RPBE on r2SCAN+rVV10 geometries run on short-circuited Mo(110)/Hf0.5Zr0.5O2(001)/Mo(110) capacitor with a polar Pca2_1 film, 8 cation planes thick, ordered alloy, bcc Mo strained to fit the film, abrupt single-domain model, polarization counted from cubic fluorite, polarized from bottom to top, with one O vacancy between cation planes 3 and 4 from the bottom, on a site that is threefold in the bulk, one per 79 Å², neutral cell (remark: not checked against measurements; the defect is spread over several sites; includes a change in the film far from the defect) finished: vacancy creation energy referred to O2 at 0 K, with no correction = 5.15 eV
PBEsol with a finer k-mesh on r2SCAN+rVV10 geometries run on MFM capacitor at V = 0 (film: Pca21 Hf0.5Zr0.5O2 (001), both electrodes: TiN (111) with Ti termination), 8 cation planes thick, ordered alloy, rock-salt TiN strained to fit the film, abrupt single-domain model, polarization counted from cubic fluorite, polarized from bottom to top, with one O vacancy between cation planes 6 and 7 from the bottom, on a site that is threefold in the bulk, one per 79 Å², neutral cell (remark: not checked against measurements; the film became distorted at an interface) finished: vacancy creation energy referred to O2 at 0 K, with no correction = 6.03 eV
r2SCAN+rVV10 run on a shorted capacitor of polar (Pca21) Hf0.5Zr0.5O2 (001) between Rh(110) electrodes, 8 cation planes thick, ordered alloy, fcc Rh strained to fit the film, abrupt single-domain model, polarization counted from cubic fluorite, polarized from bottom to top, with one O vacancy in the outermost layer at the bottom interface, one per 79 Å², neutral cell (remark: not checked against measurements) finished: vacancy creation energy referred to O2 at 0 K, with no correction = 3.60 eV, defect-induced Bader electron gain of the bottom electrode's own atoms = 0.83, defect-induced Bader electron gain of the top electrode's own atoms = 0.05